Simulation summary

| crystal | space group | system | method | remark | theoretical bandgap energy [eV] |
|---|---|---|---|---|---|
| MgMoN2 | P63/mmc | - | GW (G0W0@HSE06) | - | 1.4 |
| Hf3PO | Cmcm | on the lattice of Hf3PN | DFT (r2SCAN) | - | 0.0 |
| uranium nitride bromide | P4/nmm | - | rVV10 | doubtful | 0.0 |
| Pb2YNbO6 | C2/m | - | hybrid DFT (HSE06) | - | 3.1 |